Relaxed structures from a DFT study of a Ga dangling bond (backed by three As) near the interface of Al2O3 on In0.5Ga0.5As(110)

They can include metastable forms and reference structures, such as a clean host or a free molecule. Learned potentials proposed many of the starting structures, and made any amorphous part.

A reaction's end (Al60As54FGa30H3In24O90), relaxed in r2SCAN:
262
Lattice="11.849 0 0 0 12.4576 0 0.4713 -0.3127 30.4117" pbc="T T T"
As 1.639 4.125 0.129
As 1.595 8.273 0.175
As 7.351 8.277 0.162
As 1.634 -0.002 0.302
As 7.812 4.157 0.402
Ga 9.06 1.915 0.637
Ga 2.987 6.218 0.558
Ga 8.885 6.468 0.653
Ga 8.929 10.037 0.721
Ga 2.74 10.322 0.801
As 7.722 12.291 0.796
Ga 2.777 2.108 0.851
H 8.534 12.307 2.075
In 0.213 4.136 2.351
In 0.255 8.241 2.442
In 6.063 8.235 2.449
In 6.127 4.17 2.471
As 10.431 6.21 2.548
In 0.172 12.372 2.489
As 10.48 2.038 2.618
As 4.46 2.131 2.617
As 4.45 6.178 2.563
As 4.402 10.271 2.597
As 10.438 10.262 2.635
In 5.846 12.409 2.692
Ga 9.004 2.029 4.644
As 1.692 4.127 4.566
As 7.662 4.115 4.605
Ga 3.124 6.162 4.644
Ga 9.037 6.193 4.627
As 1.74 8.227 4.611
As 7.633 8.248 4.574
As 1.731 12.407 4.618
As 7.606 -0.048 4.664
Ga 3.065 2.064 4.688
Ga 3.07 10.316 4.684
Ga 8.994 10.321 4.656
In 0.126 -0.045 6.692
As 4.445 2.037 6.747
As 10.368 2.021 6.713
In 0.116 4.102 6.668
In 6.069 4.099 6.706
As 4.46 6.165 6.714
As 10.368 6.176 6.712
In 0.115 8.249 6.671
In 6.061 8.239 6.683
As 4.468 10.324 6.712
As 10.373 10.335 6.702
In 6.047 -0.04 6.774
As 1.717 -0.051 8.777
As 7.653 -0.046 8.835
Ga 3.069 2.037 8.819
Ga 9.02 2.026 8.806
As 1.696 4.103 8.771
As 7.652 4.094 8.801
Ga 3.07 6.174 8.763
Ga 9.018 6.173 8.802
As 7.659 8.249 8.767
As 1.707 8.254 8.755
Ga 3.081 10.326 8.758
Ga 9.015 10.334 8.773
As 4.457 6.162 10.806
In 6.055 8.232 10.845
As 4.48 10.321 10.785
As 10.363 10.331 10.836
In 6.038 -0.034 10.91
In 11.976 -0.05 10.867
As 4.434 2.026 10.898
As 10.368 2.025 10.891
In 6.053 4.089 10.889
In 11.981 4.088 10.887
As 10.38 6.167 10.883
In 11.976 8.255 10.856
Ga 8.917 10.351 12.846
As 1.761 -0.089 12.926
Ga 3.114 6.169 12.868
As 7.617 8.228 12.949
As 1.76 8.254 12.903
Ga 3.16 10.319 12.854
As 7.591 -0.014 13.012
Ga 3.114 2.004 13.013
Ga 8.985 2.029 12.971
As 1.764 4.09 12.951
As 7.609 4.108 13.008
Ga 9 6.17 12.956
In 11.856 -0.116 14.868
In 11.949 8.323 14.942
As 10.266 10.287 14.856
As 4.578 10.388 14.865
As 10.454 2.043 14.98
In 12.042 4.096 15.043
As 4.383 6.161 14.978
As 10.433 6.169 14.996
In 6.007 8.213 15.04
In 6.01 4.083 15.127
As 4.456 1.998 15.151
In 6.234 -0.009 15.307
Ga 2.622 6.46 16.693
Ga 3.032 10.322 16.735
As 1.615 -0.084 16.922
Ga 8.917 10.264 16.922
Ga 2.805 2.037 17.017
As 7.923 3.833 16.988
Ga 9.016 6.024 17.009
As 1.392 8.495 17.146
As 7.571 8.062 17.173
Ga 9.601 1.764 17.314
As 1.504 4.265 17.32
As 7.81 -0.021 17.44
H 4.002 10.45 17.98
H 7.155 3.992 18.285
O 3.587 6.633 18.338
O 10.326 9.98 18.284
O 10.819 2.815 18.455
O 3.409 1.442 18.898
O 9.973 5.534 18.861
O 10.477 0.481 19.025
O 4.978 4.059 19.142
Al 11.348 4.434 19.09
Al 10.979 11.335 19.202
Al 2.11 0.133 19.286
Al 3.787 5.276 19.414
Al 3.861 7.837 19.591
Al 7.034 8.426 19.625
O 5.161 9.015 19.583
Al 9.735 9.09 19.721
O 8.042 9.857 19.685
O 0.788 11.172 19.729
O 8.758 7.648 19.886
Al 11.184 1.813 19.96
Al 4.026 2.673 19.994
O 6.265 11.554 20.07
O 2.769 4.069 20.236
O 3.196 11.272 20.249
O 1.12 1.352 20.276
Al 8.997 6.013 20.257
Al 4.852 10.604 20.33
O 5.943 2.287 20.408
Al 6.24 4.005 20.399
O 0.708 5.697 20.409
O 2.294 8.359 20.355
O 7.344 5.374 20.548
O 4.515 6.49 20.541
Al 1.88 10.101 20.539
O 10.971 3.594 20.741
O 11.282 8.534 20.662
Al 6.319 0.664 20.761
O 10.064 10.735 20.761
Al 8.091 11.179 20.768
Al 0.783 7.387 20.901
O 8.052 0.506 21.104
O 6.686 7.932 21.404
Al 1.645 4.598 21.494
Al 5.933 6.303 21.628
O 10.689 1.165 21.685
O 3.558 2.14 21.685
Al 1.87 1.772 21.806
O 5.429 4.483 21.919
O 9.83 5.915 21.872
Al 11.171 9.943 21.973
O 5.252 0.407 22.086
O 4.967 10.178 22.104
Al 9.03 1.375 22.224
Al 10.223 4.184 22.241
O 1.181 9.961 22.155
O 7.749 10.466 22.4
O 1.143 3.183 22.535
O 8.768 3.109 22.588
Al 6.439 9.242 22.557
O 2.605 5.432 22.715
O 0.56 7.074 22.712
O 1.434 0.486 22.973
Al 4.831 1.971 23.009
Al 10.619 7.142 23.004
Al 11.488 0.404 23.063
O 5.189 6.57 23.201
O 10.41 8.872 23.177
Al 4.754 11.598 23.241
Al 4.293 5.018 23.34
O 11.033 11.23 23.301
O 8.938 0.418 23.713
O 11.134 4.374 23.727
Al 1.959 9.66 23.718
O 2.882 8.177 23.826
O 6.457 1.963 23.901
Al 1.95 6.613 23.924
Al 7.949 11.37 23.955
Al 7.634 3.277 24.085
O 4.283 3.416 24.066
O 3.205 10.885 24.143
O 4.1 0.725 24.167
O 6.107 8.733 24.192
O 6.251 11.672 24.197
Al 0.471 2.983 24.316
O 11.192 1.537 24.376
Al 4.507 7.633 24.424
Al 2.358 0.566 24.505
O 7.065 4.788 24.569
O 10.117 6.708 24.626
Al 10.709 10.025 24.601
O 3.547 6.025 24.916
O 0.69 9.67 24.915
O 2.072 2.239 24.977
O 8.854 10.253 24.96
Al 9.515 1.249 25.234
Al 5.998 0.655 25.281
O 8.837 2.888 25.344
Al 11.22 5.327 25.269
O 0.884 6.394 25.395
Al 3.703 2.81 25.611
O 12.074 3.829 25.874
Al 6.541 8.506 25.907
O 7.718 0.446 25.964
Al 3.324 11.013 25.981
O 2.057 -0.207 26.053
O 7.52 7.018 26.071
Al 6.892 5.295 26.207
Al 9.269 7.036 26.158
O 4.816 8.146 26.153
O 4.928 11.464 26.319
O 5.02 1.8 26.351
O 10.767 10.323 26.374
Al 3.767 5.605 26.657
O 2.968 3.987 26.766
O 10.186 5.647 26.767
O 2.519 9.699 26.835
Al 0.65 9.943 26.772
Al 8.974 10.098 26.789
O 10.086 1.39 26.889
O 5.373 5.295 26.9
O 7.126 9.817 26.932
Al 8.985 3.042 27.145
Al 1.17 6.814 27.14
Al 1.304 3.667 27.274
O 9.446 8.372 27.29
O 2.885 6.957 27.439
O 7.745 4.317 27.451
Al 3.733 8.552 27.546
O 12.142 8.275 27.586
Al 7.917 0.341 27.731
Al 5.751 10.735 27.706
Al 1.76 0.315 27.83
O 0.94 1.967 27.83
O 0.726 5.274 27.959
O 0.497 11.454 27.966
O 9.069 11.462 27.988
Al 4.964 1.215 28.097
Al 11.083 1.845 28.247
O 6.281 -0.122 28.311
O 3.395 0.559 28.258
O 8.021 2 28.257
O 10.401 3.496 28.311
Al 10.84 5.204 28.355
O 4.726 9.59 28.501
Al 10.66 8.252 28.625
Al 6.93 3.351 28.819
Al 10.72 11.477 28.787
O 5.422 2.579 29.039
O 10.502 6.604 29.356
O 10.693 0.703 29.512
O 10.584 9.811 29.495
F 4.639 5.966 29.59

A reaction's end (Al60As54FGa30H4In24O90, net moment 1 μB), relaxed in HSE06:
263
Lattice="11.849 0 0 0 12.4576 0 0.4713 -0.3127 30.4117" pbc="T T T"
As 1.675 4.244 0.233
As 1.59 8.392 0.248
As 7.356 8.414 0.243
As 1.639 0.132 0.327
As 7.606 4.367 0.436
Ga 9.136 2.344 0.626
Ga 8.83 6.535 0.626
Ga 8.92 10.245 0.619
As 7.846 0.071 0.743
Ga 2.78 6.352 0.942
Ga 2.724 10.466 0.921
Ga 2.82 2.202 0.956
H 8.734 0.15 1.972
In 0.124 0.069 2.481
In 0.198 4.246 2.457
As 10.385 6.307 2.543
In 0.177 8.359 2.499
In 6.083 8.387 2.536
In 5.98 0.036 2.603
In 6.064 4.267 2.552
As 10.404 10.399 2.591
As 4.502 2.177 2.698
As 10.454 2.19 2.719
As 4.466 6.327 2.697
As 4.428 10.416 2.66
As 1.689 0.058 4.627
As 1.706 4.234 4.631
As 7.645 4.219 4.644
Ga 9.024 6.288 4.648
As 1.702 8.355 4.644
As 7.648 8.362 4.633
As 7.618 0.063 4.672
Ga 3.062 2.143 4.734
Ga 9.015 2.14 4.729
Ga 3.083 6.296 4.747
Ga 3.053 10.443 4.724
Ga 9.005 10.447 4.655
In 0.118 0.05 6.719
In 0.112 4.191 6.715
In 6.053 4.192 6.734
As 10.368 6.264 6.73
In 6.055 8.346 6.722
In 11.944 8.349 6.71
As 4.459 10.422 6.744
As 10.368 10.434 6.719
In 6.05 0.047 6.769
As 4.447 2.12 6.784
As 10.37 2.117 6.791
As 4.464 6.27 6.775
As 1.705 0.026 8.801
As 7.634 0.033 8.848
As 1.694 4.18 8.807
As 7.637 4.171 8.822
Ga 9.008 6.248 8.816
Ga 3.058 6.258 8.808
As 1.692 8.334 8.784
As 7.653 8.329 8.796
Ga 3.071 10.405 8.789
Ga 9.003 10.419 8.789
Ga 3.065 2.109 8.85
Ga 9.009 2.102 8.854
As 4.455 6.229 10.837
As 4.475 10.381 10.81
In 6.029 0.023 10.923
In 11.967 0.009 10.886
As 4.433 2.084 10.924
As 10.367 2.085 10.919
In 11.971 4.15 10.908
In 6.038 4.152 10.9
As 10.378 6.229 10.895
In 6.049 8.296 10.867
In 11.961 8.322 10.877
As 10.356 10.395 10.853
As 1.743 -0.046 12.945
Ga 3.099 6.22 12.885
As 1.745 8.304 12.919
Ga 3.152 10.367 12.876
Ga 8.907 10.396 12.864
As 7.576 0.028 13.026
Ga 3.104 2.041 13.031
Ga 8.967 2.072 12.971
As 1.759 4.133 12.961
As 7.596 4.153 13.007
Ga 8.992 6.214 12.962
As 7.607 8.27 12.964
In 11.839 -0.092 14.885
As 10.26 10.314 14.876
As 4.585 10.416 14.879
As 10.452 2.076 14.953
In 12.034 4.126 15.037
As 4.369 6.189 14.991
As 10.439 6.203 14.995
In 5.996 8.236 15.048
In 11.948 8.358 14.959
In 5.978 4.11 15.099
As 4.447 2.015 15.164
In 6.234 0.018 15.325
Ga 2.597 6.449 16.706
Ga 3.038 10.319 16.744
As 1.609 -0.099 16.92
As 7.885 3.878 16.947
Ga 2.793 2.018 17.029
Ga 9.013 6.05 16.995
Ga 8.924 10.277 16.953
Ga 9.521 1.837 17.23
As 7.567 8.084 17.168
As 1.392 8.497 17.16
As 1.474 4.241 17.325
As 7.815 0.007 17.455
H 4.004 10.457 17.999
H 7.125 4.007 18.248
O 3.574 6.594 18.339
O 10.324 9.94 18.31
O 10.763 2.749 18.431
O 9.957 5.496 18.838
O 3.393 1.409 18.892
O 10.458 0.406 19.081
O 4.977 4.014 19.133
Al 11.3 4.361 19.052
Al 10.983 11.283 19.238
Al 2.097 0.091 19.285
Al 3.79 5.234 19.404
Al 3.855 7.798 19.587
Al 7.032 8.4 19.617
O 5.153 8.978 19.577
Al 9.733 9.049 19.742
O 8.048 9.822 19.703
O 0.797 11.122 19.734
Al 11.153 1.755 19.947
O 8.75 7.607 19.862
Al 4.02 2.632 19.99
O 6.27 11.508 20.067
O 2.775 4.029 20.223
Al 8.993 5.975 20.242
O 1.1 1.311 20.261
Al 4.852 10.567 20.326
O 3.195 11.231 20.257
O 5.936 2.243 20.401
Al 6.236 3.96 20.389
O 0.722 5.664 20.421
O 2.294 8.319 20.359
O 7.342 5.329 20.532
O 4.522 6.448 20.52
Al 1.886 10.059 20.549
O 10.933 3.55 20.706
O 11.268 8.471 20.696
Al 6.317 0.62 20.751
O 10.071 10.672 20.793
Al 8.097 11.14 20.786
Al 0.789 7.344 20.911
O 8.041 0.462 21.12
O 6.688 7.892 21.388
Al 1.654 4.561 21.479
Al 5.936 6.261 21.599
O 10.672 1.149 21.696
O 3.544 2.088 21.668
Al 1.852 1.73 21.785
O 5.435 4.441 21.902
O 9.825 5.876 21.855
Al 11.175 9.883 22.005
O 5.238 0.356 22.065
O 4.976 10.133 22.097
Al 9.014 1.35 22.23
Al 10.21 4.14 22.217
O 1.183 9.9 22.164
O 7.761 10.416 22.411
O 1.134 3.145 22.503
Al 6.446 9.2 22.545
O 8.743 3.082 22.588
O 2.618 5.378 22.705
O 0.568 7.026 22.718
O 1.41 0.448 22.952
Al 4.82 1.909 22.988
Al 10.628 7.097 22.991
Al 11.464 0.366 23.06
O 5.192 6.521 23.167
O 10.427 8.823 23.221
Al 4.757 11.552 23.229
Al 4.313 4.959 23.32
O 11.051 11.184 23.323
O 8.944 0.378 23.709
O 11.132 4.321 23.692
Al 1.962 9.599 23.725
O 2.885 8.114 23.827
O 6.446 1.903 23.878
Al 1.959 6.55 23.906
O 4.273 3.352 24.035
Al 7.962 11.334 23.958
O 4.088 0.673 24.145
Al 7.598 3.231 24.092
O 3.202 10.835 24.118
O 6.117 8.669 24.172
O 6.261 11.631 24.174
Al 0.461 2.929 24.272
O 11.177 1.497 24.369
Al 4.517 7.57 24.391
Al 2.346 0.507 24.475
O 6.934 4.692 24.613
O 10.111 6.622 24.595
Al 10.732 9.999 24.639
O 2.057 2.181 24.939
O 3.581 5.952 24.893
O 0.683 9.604 24.921
O 8.903 10.244 24.969
Al 9.495 1.227 25.225
Al 11.226 5.263 25.235
Al 5.999 0.603 25.27
O 8.817 2.865 25.334
O 0.903 6.317 25.376
Al 3.689 2.724 25.567
O 12.072 3.773 25.823
Al 6.549 8.408 25.876
O 2.076 -0.251 26.026
O 7.713 0.42 25.95
Al 3.335 10.972 25.961
O 7.517 6.919 26.053
Al 9.264 6.937 26.122
O 4.845 8.017 26.12
Al 6.845 5.217 26.25
O 5.007 1.74 26.329
O 4.947 11.412 26.271
O 10.803 10.285 26.462
Al 3.778 5.525 26.617
O 2.968 3.915 26.72
O 10.21 5.583 26.741
O 2.585 9.575 26.729
Al 0.731 9.81 26.76
Al 8.948 10.016 26.774
O 10.056 1.363 26.878
O 7.122 9.723 26.883
O 5.361 5.263 27.034
Al 8.989 2.978 27.148
Al 1.191 6.704 27.123
Al 1.294 3.575 27.203
O 9.451 8.29 27.223
O 2.905 6.865 27.441
O 7.745 4.253 27.455
Al 3.777 8.461 27.492
O 12.167 8.162 27.568
Al 7.941 0.294 27.723
Al 5.769 10.681 27.652
Al 1.767 0.233 27.836
O 0.949 1.912 27.812
O 0.735 5.173 27.941
O 0.703 11.219 27.932
O 9.032 11.372 27.928
Al 4.963 1.143 28.076
O 3.413 0.448 28.234
O 6.29 -0.182 28.272
Al 11.076 1.741 28.279
O 8.019 1.953 28.276
O 10.407 3.431 28.289
Al 10.845 5.128 28.332
O 4.756 9.521 28.428
Al 10.809 11.291 28.5
Al 10.654 8.166 28.568
Al 6.921 3.288 28.816
O 5.412 2.515 29.016
O 10.935 0.376 29.279
O 10.47 6.536 29.322
O 10.564 9.723 29.405
F 5.089 6.817 29.534
H 5.858 7.331 29.75

A reaction's end (Al60As54FGa30H4In24O90, net moment 1 μB), relaxed in HSE06:
263
Lattice="11.849 0 0 0 12.4576 0 0.4713 -0.3127 30.4117" pbc="T T T"
As 1.646 4.23 0.194
As 1.555 8.387 0.204
As 1.63 0.149 0.311
As 7.601 4.341 0.427
Ga 9.171 2.352 0.625
Ga 2.957 6.349 0.596
Ga 8.924 6.412 0.628
As 7.542 8.425 0.616
Ga 9.047 10.37 0.628
As 7.845 0.096 0.736
Ga 2.673 10.452 0.846
Ga 2.816 2.224 0.906
H 8.698 0.204 1.989
In 0.244 4.236 2.426
In 0.144 0.091 2.479
In 0.223 8.351 2.463
In 5.962 0.036 2.598
In 6.052 4.292 2.557
As 4.36 6.265 2.644
As 10.424 6.298 2.565
As 10.453 10.404 2.626
As 4.364 10.45 2.623
As 4.496 2.185 2.667
As 10.464 2.204 2.727
In 5.876 8.346 2.682
As 1.689 0.071 4.632
As 1.699 4.218 4.633
As 7.639 4.214 4.641
Ga 9.015 6.279 4.646
As 1.702 8.349 4.638
As 7.635 8.36 4.624
Ga 8.991 10.453 4.65
As 7.604 0.062 4.664
Ga 3.074 2.146 4.723
Ga 9.009 2.137 4.72
Ga 3.07 6.279 4.73
Ga 3.033 10.449 4.719
In 0.109 0.049 6.716
In 6.049 4.193 6.736
In 11.951 4.182 6.709
As 10.364 6.263 6.725
In 6.054 8.339 6.732
In 11.942 8.347 6.699
As 4.456 10.416 6.733
As 10.359 10.429 6.712
In 6.045 0.042 6.77
As 4.449 2.118 6.78
As 10.357 2.111 6.788
As 4.457 6.266 6.761
As 1.701 0.02 8.796
As 7.631 0.026 8.847
Ga 3.061 2.105 8.843
As 1.689 4.175 8.8
As 7.635 4.168 8.822
Ga 9.007 6.243 8.815
Ga 3.056 6.253 8.798
As 1.688 8.33 8.776
As 7.652 8.324 8.801
Ga 3.068 10.4 8.78
Ga 9.002 10.414 8.789
Ga 9.003 2.097 8.854
As 4.45 6.224 10.832
As 4.471 10.376 10.805
In 6.025 0.017 10.922
In 11.967 0.004 10.885
As 4.429 2.079 10.919
As 10.366 2.08 10.917
In 6.035 4.148 10.899
In 11.972 4.144 10.906
As 10.378 6.223 10.893
In 6.044 8.29 10.87
In 11.962 8.316 10.873
As 10.355 10.389 10.852
As 1.742 -0.052 12.945
Ga 3.098 6.215 12.884
As 1.744 8.299 12.917
Ga 3.151 10.361 12.873
Ga 8.907 10.389 12.865
As 7.575 0.021 13.024
Ga 3.104 2.035 13.029
Ga 8.968 2.065 12.97
As 1.758 4.127 12.961
As 7.595 4.147 13.006
Ga 8.992 6.207 12.961
As 7.606 8.264 12.965
In 11.84 -0.098 14.887
As 10.26 10.307 14.878
As 4.586 10.409 14.877
As 10.451 2.069 14.954
In 12.033 4.119 15.038
As 4.369 6.184 14.991
As 10.438 6.195 14.995
In 11.947 8.35 14.957
In 5.979 4.104 15.098
In 5.998 8.23 15.052
As 4.449 2.009 15.162
In 6.235 0.011 15.324
Ga 2.599 6.441 16.709
Ga 3.038 10.309 16.743
As 1.613 -0.106 16.92
As 7.885 3.872 16.949
Ga 2.796 2.013 17.029
Ga 9.014 6.043 16.998
Ga 8.925 10.27 16.957
Ga 9.523 1.83 17.235
As 7.569 8.078 17.174
As 1.391 8.489 17.159
As 1.476 4.235 17.323
As 7.814 0.001 17.456
H 4.006 10.443 17.998
H 7.121 4.005 18.246
O 3.574 6.59 18.345
O 10.323 9.936 18.317
O 10.766 2.746 18.433
O 9.956 5.489 18.842
O 3.397 1.405 18.893
O 10.462 0.403 19.082
O 4.979 4.011 19.136
Al 11.303 4.358 19.053
Al 10.983 11.279 19.245
Al 2.1 0.086 19.287
Al 3.792 5.231 19.411
Al 3.856 7.795 19.593
Al 7.033 8.393 19.626
O 5.155 8.973 19.581
Al 9.734 9.043 19.749
O 8.049 9.815 19.712
O 0.799 11.118 19.738
Al 11.161 1.752 19.947
O 8.751 7.601 19.869
Al 4.022 2.628 19.991
O 6.272 11.503 20.071
O 2.775 4.025 20.223
Al 8.994 5.969 20.247
O 1.107 1.307 20.263
Al 4.854 10.562 20.328
O 3.198 11.227 20.259
O 5.942 2.24 20.401
Al 6.236 3.957 20.394
O 0.723 5.662 20.419
O 2.293 8.317 20.362
O 7.343 5.324 20.539
O 4.523 6.446 20.527
Al 1.887 10.057 20.556
O 10.947 3.545 20.707
O 11.266 8.467 20.705
Al 6.321 0.616 20.752
O 10.072 10.668 20.801
Al 8.097 11.132 20.796
Al 0.789 7.34 20.913
O 8.046 0.454 21.121
O 6.688 7.887 21.398
Al 1.652 4.555 21.478
Al 5.935 6.256 21.61
O 10.684 1.138 21.697
O 3.55 2.088 21.672
Al 1.859 1.727 21.788
O 5.43 4.437 21.904
O 9.832 5.87 21.857
Al 11.175 9.881 22.013
O 5.241 0.354 22.066
O 4.977 10.129 22.099
Al 9.026 1.337 22.227
Al 10.22 4.134 22.218
O 1.183 9.899 22.17
O 7.763 10.409 22.422
O 1.137 3.14 22.507
O 8.757 3.069 22.58
Al 6.443 9.196 22.553
O 2.615 5.374 22.703
O 0.569 7.023 22.718
O 1.421 0.445 22.956
Al 4.825 1.909 22.991
Al 10.63 7.096 22.992
Al 11.477 0.362 23.065
O 5.189 6.514 23.178
O 10.431 8.822 23.232
Al 4.758 11.549 23.229
Al 4.304 4.955 23.323
O 11.056 11.183 23.334
O 8.951 0.371 23.708
O 11.136 4.313 23.696
Al 1.961 9.597 23.732
O 2.881 8.111 23.834
O 6.453 1.904 23.877
Al 1.959 6.544 23.909
O 4.283 3.352 24.043
Al 7.963 11.332 23.968
O 4.098 0.668 24.147
Al 7.617 3.223 24.078
O 3.203 10.832 24.12
O 6.107 8.667 24.18
O 6.262 11.626 24.174
Al 0.47 2.925 24.282
O 11.186 1.491 24.375
Al 4.508 7.559 24.403
Al 2.356 0.509 24.481
O 6.996 4.707 24.574
O 10.113 6.621 24.596
Al 10.735 10.002 24.651
O 2.069 2.183 24.941
O 3.567 5.946 24.898
O 0.68 9.604 24.932
O 8.909 10.24 24.98
Al 9.504 1.22 25.224
Al 11.228 5.257 25.236
Al 5.997 0.602 25.265
O 8.825 2.854 25.331
O 0.897 6.314 25.372
Al 3.697 2.734 25.58
O 12.077 3.769 25.833
O 7.711 0.409 25.942
Al 6.543 8.398 25.88
O 2.082 -0.253 26.027
Al 3.338 10.969 25.963
O 7.524 6.92 26.053
Al 9.27 6.938 26.122
O 4.846 7.996 26.133
Al 6.87 5.21 26.213
O 5.01 1.735 26.331
O 4.951 11.398 26.272
O 10.804 10.297 26.492
Al 3.782 5.52 26.632
O 2.965 3.913 26.735
O 10.211 5.583 26.74
O 2.597 9.566 26.729
Al 0.75 9.802 26.765
Al 8.935 10.007 26.782
O 10.048 1.346 26.882
O 7.117 9.706 26.895
O 5.373 5.206 26.963
Al 8.989 2.97 27.144
Al 1.193 6.697 27.114
Al 1.294 3.569 27.224
O 9.451 8.284 27.239
O 7.757 4.259 27.442
O 2.9 6.863 27.432
Al 3.779 8.449 27.508
O 12.165 8.154 27.556
Al 7.937 0.294 27.716
Al 5.763 10.674 27.658
Al 1.774 0.226 27.848
O 0.947 1.896 27.805
O 0.73 5.177 27.942
O 0.726 11.203 27.931
O 9.013 11.362 27.929
Al 4.968 1.136 28.077
O 3.424 0.429 28.232
O 6.291 -0.19 28.274
Al 11.077 1.728 28.282
O 8.001 1.957 28.261
O 10.407 3.421 28.28
Al 10.845 5.117 28.322
O 4.767 9.503 28.441
Al 10.813 11.279 28.431
Al 10.674 8.161 28.57
Al 6.901 3.305 28.788
O 5.408 2.509 29.017
O 10.933 0.344 29.253
O 10.451 6.524 29.322
O 10.559 9.726 29.39
F 4.679 6.197 29.699
H 7.262 8.086 29.721
